| Crystal | Space group | System | Method | Defect formation enthalpy with the Fermi energy at midgap [eV] |
|---|---|---|---|---|
| SrTeSe2 | Pm | As on Se's site, site 2c at -0.01 0.25 0.65, in the growth that favours it most | r2SCAN+rVV10 with HSE06 band edges | 0.98 |
| Au2O7Se2 | Pba2 | substitutional nickel on the gold site, in equilibrium with the phases into which the crystal would decompose | r2SCAN+rVV10 with HSE06 band edges | 1.46 |
| CuLaOS | P4/nmm | sulfur-on-oxygen antisite defect, in the growth that favours it most | r2SCAN with HSE06 band edges | 2.53 |
| CdTe | - | substitutional lithium on the cadmium site, in the growth that favours it most | r2SCAN+rVV10 with HSE06 band edges | 0.19 |